First-principles data

According to rev-vdW-DF2, SiH_ads on ruthenium (10-15) has a d(Si_ads–Ru_surf), shortest of 2.41 Å, a d(H_ads–Ru_surf), shortest of 1.78 Å and a Si-H bond length of the adsorbed species of 1.76 Å. According to rev-vdW-DF2, SiCl adsorbed on Ru/Si-terminated CsCl-type RuSi(110) has a d(Si_ads–Ru_surf), shortest of 2.30 Å, a shortest Si_ads–Si_surf distance of 2.78 Å and a Si-Cl bond length of the adsorbed species of 2.06 Å.